DFT results

Formula & Symmetry & Case & Functional & Remark & Overall reaction energy per atom removed [eV] \\
\hline
a-AlF$_{3}$ & - & reaction Al* + 3 F* + SiCl4(g) → Al vacancy + AlF2Cl(g) + SiFCl3(g) at a top Al atom (originally bonded to 5 F), 1.39 nm² surface cell & r2SCAN+rVV10 & this method missed its lab check on which materials etch; one site of one small amorphous model & 4.06 \\
LaF3(0001) & - & reaction La* + 3 F* + 2 SiCl4(g) → La vacancy + LaFCl2(g) + 2 SiFCl3(g) at a top La atom (originally bonded to 9 F), 1.33 nm² cell & HSE06-D3(BJ)//r2SCAN+rVV10 & r2SCAN+rVV10 missed its lab check on which materials etch & 4.93 \\
bulk Y2O3 & Ia-3 & etch reaction 1/2 Y2O3(s) + 3 HCl(g) + CO(g) → YCl3(CO)(g) + 1.5 H2O(g) & RPBE//r2SCAN+rVV10 & only r2SCAN+rVV10 has a lab check's verdict & -0.25 \\
fluorinated α-Al2O3(0001), with 15.3 F per nm² & - & reaction Al* + 3 F* + H2O(g) → Al vacancy + AlF2(OH)(g) + HF(g) at a top Al atom (originally bonded to 3 O and 3 F), 1.37 nm² cell & RPBE//r2SCAN+rVV10 & r2SCAN+rVV10 missed its lab check on which materials etch & 2.91 \\
amorphous HfO$_{2}$ surface with an F coverage of 6.7 nm⁻² & - & reaction Hf* + 4 F* + CH3OH(g) → Hf vacancy + HfF3(OCH3)(g) + HF(g) at a top Hf atom (originally bonded to 5 F and 1 O), 1.19 nm² surface cell & r2SCAN+rVV10 & this method missed its lab check on which materials etch; one patch of a glass that a learned potential made; the surface is metastable, as it has a lower form & 4.68 \\
a-HfF$_{4}$ & - & reaction Hf* + 4 F* + 2 PMe3(g) → Hf vacancy + HfF4(PMe3)2(g) at a top Hf atom (originally bonded to 6 F), 1.39 nm² surface cell & ωB97M-V//r2SCAN+rVV10 & not checked against measurements; one site of one small amorphous model & 1.36 \\
clean hexagonal La$_{2}$O$_{3}$(0001) surface & - & reaction La* + 3 CH3OH(g) → La vacancy holding 3 H + La(OCH3)3(g) at a top La atom (originally bonded to 6 O), 1.20 nm² surface cell & ωB97M-V//r2SCAN+rVV10 & r2SCAN+rVV10 missed its lab check on which materials etch & 0.92 \\
a-ZrF$_{4}$ & - & reaction Zr* + 4 F* + 2 Al(CH3)3(g) → Zr vacancy + ZrF2(CH3)2(g) + 2 AlF(CH3)2(g) at a top Zr atom (originally bonded to 6 F), 1.39 nm² surface cell & ωB97M-V//r2SCAN+rVV10 & r2SCAN+rVV10 missed its lab check on which materials etch; one site of one small amorphous model & 3.51 \\
(10-14) NiCl$_{2}$ with one additional NiCl$_{2}$ unit & - & reaction Ni* + 2 Cl* + 2 Hhfac(g) → Ni(hfac)2(g) + 2 HCl(g) at the added Ni atom (originally bonded to 4 Cl), 1.44 nm² surface cell & HSE06-D3(BJ)//r2SCAN+rVV10 & r2SCAN+rVV10 missed its lab check on which materials etch; a structure isn't fully relaxed; another spin state is close in energy & 0.99 \\
(100) face of β-ZrF$_{4}$ & - & reaction Zr* + 4 F* + 2 Ga(NMe2)3(g) → Zr vacancy + ZrF2(NMe2)2(g) + 2 GaF(NMe2)2(g) at a top Zr atom (originally bonded to 6 F), 1.54 nm² surface cell & r2SCAN+rVV10 & this method missed its lab check on which materials etch & 4.30 \\
fluorinated β-Ga$_{2}$O$_{3}$ (010) surface with an F coverage of 11.6 nm⁻² & - & reaction Ga* + 3 F* + 2 SiI4(g) → Ga vacancy + GaFI2(g) + 2 SiFI3(g) at a top Ga atom (originally bonded to 3 F and 2 O), 1.37 nm² surface cell & r2SCAN+rVV10 & this method missed its lab check on which materials etch; the surface is metastable, as it has a lower form & 2.62 \\
fluorinated m-ZrO$_{2}$(-111), F areal density 18.0 × 10¹⁴ cm⁻² & - & reaction Zr* + 4 F* + 2 C2H6(g) → Zr vacancy + ZrF2(C2H5)2(g) + 2 HF(g) at a top Zr atom (originally bonded to already come out onto the surface, 6.4 Å from its site, and has 6 F), on a reconstructed surface, cell area 1.33 nm² & HSE06-D3(BJ)//r2SCAN+rVV10 & r2SCAN+rVV10 missed its lab check on which materials etch; the surface has many rebuilt forms, and lower ones may exist; the surface is metastable, as it has a lower form & 7.25 \\
bulk solid GaF$_{3}$ & R-3c & etch reaction GaF3(s) + 3 CH4(g) → Ga(CH3)3(g) + 3 HF(g) & RPBE//r2SCAN+rVV10 & only r2SCAN+rVV10 has a lab check's verdict & 4.01 \\
CoCl$_{2}$(10-14) surface & - & reaction Co* + 2 Cl* + HBr(g) → Co vacancy + CoClBr(g) + HCl(g) at a top Co atom (originally bonded to 5 Cl), 1.49 nm² surface cell & RPBE//r2SCAN+rVV10 & r2SCAN+rVV10 missed its lab check on which materials etch & 0.74 \\
bulk solid ZnO & P63mc & etch reaction ZnO(s) + 2 Hhfac(g) → Zn(hfac)2(g) + H2O(g) & rev-vdW-DF2//r2SCAN+rVV10 & only r2SCAN+rVV10 has a lab check's verdict; a structure isn't fully relaxed & 0.08 \\
fluorinated bixbyite In2O3(111), with 3.4 F per nm² & - & reaction In* + 3 F* + 2 Hhfac(g) → In vacancy + InF(hfac)2(g) + 2 HF(g) at a top In atom (originally bonded to 3 O and 3 F), 1.78 nm² cell & r2SCAN+rVV10 & this method missed its lab check on which materials etch & 5.29 \\